Computed values

An O atom (of a hydroxyl; neighbours In at 2.07 Å (which has 5 O), In at 2.15 Å (6 O); H at 0.989 Å; 0.99 Å from the defect) at interstitial H (charge +1; as a hydroxyl; nearest metals Zn at 2.4 Å, In at 2.6 Å, In at 2.7 Å, In at 2.7 Å and Zn at 3.0 Å) in indium zinc oxide (amorphous, 2 In per 1 Zn) was studied in r2SCAN with a full core hole (remark: such values missed their lab check; a learned potential made the glass; includes a lasting rearrangement of the glass), where its oxygen K-edge absorption threshold shift ΔE relative to the same atom in the absence of the defect equals 2.05 eV and its E_centroid(with defect) − E_centroid(without defect) for the same atom's O K-edge absorption equals 0.91 eV.

An O atom (neighbours Ga at 1.92 Å (which has 3 O), In at 2.19 Å (6 O), In at 2.21 Å (5 O), In at 2.42 Å (6 O); 2.7 Å from the defect) at an O vacancy (charge 0; the missing O was bonded to 2 In and 2 Ga; nearest metals Ga at 1.6 Å, Ga at 1.7 Å, In at 2.6 Å, In at 2.8 Å and Ga at 3.4 Å) in indium gallium oxide (amorphous, 2 In per 1 Ga) was studied in r2SCAN with half a core hole (remark: such values missed their lab check; a learned potential made the glass; includes a lasting rearrangement of the glass), where its oxygen K-edge absorption threshold shift ΔE relative to the same atom in the absence of the defect equals -0.55 eV and its E_centroid(with defect) − E_centroid(without defect) for the same atom's O K-edge absorption equals -0.01 eV.

Within r2SCAN with a full core hole, an O atom (neighbours Ga at 1.82 Å (which has 4 O), Ga at 1.91 Å (4 O), Ga at 1.92 Å (4 O); 1.84 Å from the defect) at an O vacancy (charge +2; the missing O was bonded to 1 In and 2 Ga; nearest metals Ga at 1.9 Å, Ga at 2.2 Å, In at 2.7 Å, Ga at 3.2 Å and Zn at 3.5 Å) in amorphous InGaZnO4 with a low mass density of 5.24 g cm⁻³ (remark: such values missed their lab check; a learned potential made the glass) is found to have an oxygen K-edge absorption threshold shift ΔE relative to the same atom in the absence of the defect of -0.35 eV and an E_centroid(with defect) − E_centroid(without defect) for the same atom's O K-edge absorption of 0.25 eV.

Within LAK with a full core hole on r2SCAN geometries, an O atom (of a hydroxyl; neighbours Ga at 1.89 Å (which has 5 O), In at 2.22 Å (6 O); H at 0.995 Å; 0.99 Å from the defect) at interstitial H (charge +1; as a hydroxyl; nearest metals Ga at 2.4 Å, Ga at 2.5 Å, In at 2.6 Å, In at 2.9 Å and In at 3.1 Å) in amorphous In-Ga oxide (In:Ga = 1:2) (remark: such values missed their lab check; a learned potential made the glass) is found to have an oxygen K-edge absorption threshold shift ΔE relative to the same atom in the absence of the defect of 1.16 eV and an E_centroid(with defect) − E_centroid(without defect) for the same atom's O K-edge absorption of 1.25 eV.

An O atom (neighbours Ga at 1.95 Å (which has 4 O), Ga at 1.95 Å (4 O), Ga at 1.97 Å (3 O), Zn at 2.20 Å (4 O); 2.59 Å from the defect) at an O vacancy (charge 0; the missing O was bonded to 2 Ga and 2 Zn; nearest metals Ga at 1.6 Å, Ga at 1.7 Å, Zn at 2.6 Å, Zn at 2.8 Å and Zn at 3.3 Å) in gallium zinc oxide (amorphous, 1 Ga per 2 Zn) was studied in r2SCAN with half a core hole (remark: such values missed their lab check; a learned potential made the glass; includes a lasting rearrangement of the glass), where its oxygen K-edge absorption threshold shift ΔE relative to the same atom in the absence of the defect equals -0.25 eV and its E_centroid(with defect) − E_centroid(without defect) for the same atom's O K-edge absorption equals -0.49 eV.